First-principles data

With HSE, we obtain for PbCd3SSe3 (Pmm2, #25) a computed band gap of 1.58 eV.
With r²SCAN, we obtain for Cd2HgS2Te (I-4m2, #119) a computed band gap of 0.53 eV.
With HSE, we obtain for a (100) film of Pd5Au7 (about 13 Å thick ({10-12} on the underlying hexagonal axes), with Ag for the outermost Au) a computed band gap of 0.00 eV.
With HSE, we obtain for CaCu4P2 (P42/mnm, #136) a computed band gap of 0.00 eV.
With r2SCAN-L, we obtain for a (11-20) film of Co2NiSi3 (about 8 Å thick ({110} on the underlying cubic axes), with Pd for the outermost Co) a computed band gap of 0.00 eV.
Calculations on Cu4HfZrTe6 (Cm, #8) with GGA-PBEsol yield a computed band gap of 0.00 eV.
Calculations on PbCdI4 (C2/m, #12) with vdW-DF-cx yield a computed band gap of 2.09 eV.
With vdW-DF2, we obtain for InGaSe2 (Pmm2) a computed band gap of 0.00 eV.
Calculations on BiSeBr (P63mc) with PBEsol+D3 yield a computed band gap of 1.25 eV. As measured, BiSeBr (Pnma) has an optical gap of 1.54 eV (light polarised E perpendicular to c).
With r²SCAN, we obtain for inverse trirutile Cr2TeO6 a computed band gap of 1.24 eV.
Calculations on KLuO2 (11-20) (R-3m, #166) (6.7 Å thick film) with HSE yield a computed band gap of 3.44 eV.
Calculations on In2Al2BAs5 (11-20) (R3m, #160) (8.0 Å thick film) with GGA-PBEsol yield a computed band gap of 0.92 eV.